{"formula": "AlV15", "sg": "Pm-3m", "case": "neutral vacant vanadium site (site 3 of 4), 32-atom host supercell, Al-rich regime", "xc": "r2SCAN+rVV10", "formation energy E_f [eV]": 2.8}
{"formula": "Pd2Sc5As", "sg": "Fmmm", "case": "neutral vacant Sc site (11-fold site), 32-atom host supercell, chemical potentials taken from the elemental phases", "xc": "r2SCAN+SOC", "remark": "doubtful: it includes the strain energy of another functional's geometry", "formation energy E_f [eV]": 2.2}
{"formula": "Zn3ScMg", "sg": "P2_1/m", "case": "neutral Sc self-interstitial, 40-atom host supercell, chemical potentials taken from the elemental phases", "xc": "PET-OMAD-S (machine-learned potential)", "formation energy E_f [eV]": 1.5}
{"formula": "Pt2CuZn", "sg": "P4/mmm", "case": "neutral Zn-on-Pt antisite, 32-atom cell, from the pure elements", "xc": "r²SCAN", "formation energy E_f [eV]": -0.1}
{"formula": "MgCd4Hg3S8", "sg": "P3m1", "case": "neutral Cd vacancy (site 4 of 4), 48-atom cell, from the pure elements", "xc": "SevenNet-l3i5 (machine-learned potential)", "formation energy E_f [eV]": 3.2}
{"formula": "InZr7", "sg": "Fm-3m", "case": "neutral vacant In site, 32-atom host supercell, In-rich regime", "xc": "PET-MAD-S 1.6 (machine-learned potential)", "formation energy E_f [eV]": 3.2}
{"formula": "Ge7Si", "sg": "P-4m2", "case": "neutral vacant Ge site (site 3 of 4), 32-atom host supercell, Si-rich regime", "xc": "LDA", "remark": "doubtful: it includes the strain energy of another functional's geometry", "formation energy E_f [eV]": 2.8}
{"formula": "Be2SrP2", "sg": "I4/mmm", "case": "neutral P antisite on the Be site, 25-atom host supercell, chemical potentials taken from the elemental phases", "xc": "PET-MAD-S 1.6 (machine-learned potential)", "formation energy E_f [eV]": 3.5}
{"formula": "Ru6WV", "sg": "P-6m2", "case": "neutral vacant Ru site (site 1 of 2), 24-atom host supercell, chemical potentials taken from the elemental phases", "xc": "PBEsol", "formation energy E_f [eV]": 2.6}
{"formula": "YFeB", "sg": "P4/nmm", "case": "neutral Y vacancy, 24-atom cell, from the pure elements", "xc": "MACE-MPA-0 (machine-learned potential)", "formation energy E_f [eV]": 2.7}
{"formula": "Zr2Hf3S6Se4", "sg": "P3m1", "case": "neutral vacant Se site (site 3 of 4), 45-atom host supercell, chemical potentials taken from the elemental phases", "xc": "MACE-MPA-0+D3(BJ) (machine-learned potential)", "formation energy E_f [eV]": 2.5}
{"formula": "W5NbTa2", "sg": "Pmm2", "case": "neutral vacant W site (site 2 of 3), 32-atom host supercell, chemical potentials taken from the elemental phases", "xc": "r²SCAN", "formation energy E_f [eV]": 3.9}
{"formula": "La6Ga2NO", "sg": "Fm-3m", "case": "neutral La vacancy, 30-atom cell, from the pure elements", "xc": "HSE06", "remark": "doubtful: it includes the strain energy of another functional's geometry", "formation energy E_f [eV]": 1.6}
{"formula": "Zn4Au3Ba2Ge", "sg": "P-4m2", "case": "neutral Au antisite on the Zn site (site 1 of 3), 30-atom host supercell, chemical potentials taken from the elemental phases", "xc": "r²SCAN", "formation energy E_f [eV]": -0.2}
{"formula": "AgBa8As5", "sg": "I-4", "case": "neutral vacant Ba site (site 2 of 2), 28-atom host supercell, chemical potentials taken from the elemental phases", "xc": "HSE06", "remark": "doubtful: it includes the strain energy of another functional's geometry", "formation energy E_f [eV]": 2.0}
{"formula": "Ta2W5MoN8", "sg": "P1", "case": "neutral W vacancy (site 2 of 5), 32-atom cell, from the pure elements", "xc": "HSE06", "remark": "doubtful: it includes the strain energy of another functional's geometry", "formation energy E_f [eV]": -2.2}